Calculated properties

diamond (carbon), V_C-Be_C associate, charge -2, spin 1, about C3v symmetry, nucleus: C with 4 C at 1.52 to 1.56 Å, 1.52 Å from the atom with the most spin, mean of 3 alike
functional: HSE
¹³C hyperfine tensor eigenvalue with the smallest absolute value: -7.65 MHz
middle principal component of the carbon-13 HFC tensor (ordered by magnitude): -9.29 MHz
principal ¹³C hyperfine coupling constant of largest magnitude: -9.48 MHz
part of the ¹³C hyperfine constant a_iso due to core-electron spin polarization: 1.09 MHz

4H-carborundum, vanadium-for-Si substitution neighboring a Mg-for-Si substitution, 4H polytype, charge +1, spin 1, on the hexagonal site of Si and the quasi-cubic site of Si, about Cs symmetry, nucleus: C with 4 Si at 1.88 to 1.90 Å, 2.9 Å from the atom with the most spin, mean of 2 alike
functional: HSE
¹³C hyperfine tensor eigenvalue with the smallest absolute value: 1.91 MHz
middle principal component of the carbon-13 HFC tensor (ordered by magnitude): 2.09 MHz
principal ¹³C hyperfine coupling constant of largest magnitude: 11.2 MHz
part of the ¹³C hyperfine constant a_iso due to core-electron spin polarization: -3.41 MHz